First-principles data

Task: estimate the r²SCAN+D3(BJ) result for HfTaTe (P4/nmm).
Answer: lattice parameter along the a axis 3.590 Å, lattice constant c 10.58 Å, ρ 11.87 g/cc, nearest-neighbor distance averaged over all atoms 2.905 Å and Te–neighbour distance averaged over the 5 closest atoms 2.925 Å

Task: estimate the PET-OMat-S (machine-learned potential) result for VPd2Au2 (I4/mmm).
Answer: elastic modulus C44 43.91 GPa, ν_VRH 0.372, aggregate compressional wave velocity V_P 3.840 km s⁻¹, S-wave velocity of the polycrystalline material 1.732 km s⁻¹ and Θ_D (elastic) 231.0 K

Experiment gives ScCuO2 (phase not stated) an optical gap of 3.3 eV.
Task: estimate the AM05 result for 2H-ScCuO2 (P63/mmc).
Answer: computed width of the largest electronic gap close to E_F 2.323 eV and computed occupied-unoccupied gap 2.323 eV

Q: What does r²SCAN+D3(BJ)-ATM+SOC give for the Na_K defect in tetragonal AcKCl₄ (P4/mmm) (12.5% Na-doped)?
A: The computed width of the largest electronic gap close to E_F is 5.086 eV and the computed occupied-unoccupied gap is 5.086 eV.

Task: estimate the r²SCAN+D3(BJ)-ATM result for monoclinic SnRbCl₂I(110) surface (P2₁/m) (9.2 Å slab).
Answer: ionization potential (IP) 6.36 eV

Q: What does rVV10 give for orthorhombic TiBr₂I (Ama2)?
A: The electronic density of states near the Fermi level (within about 0.4 eV) is 1.031 states/eV per atom and the maximum site-projected spin moment is 0.143 μ_B.

Task: estimate the PBEsol result for the Sn_Ni⁰ defect (site 1 of 4) in tetragonal SnNi₉Cr₂ (P4/mmm) (vs. pure elements, 48 atoms/cell).
Answer: ΔE_f 2.81 eV

Task: estimate the r²SCAN result for orthorhombic PdY₂Ge(110) surface (Amm2) (11.5 Å slab).
Answer: E_vac − E_F 3.73 eV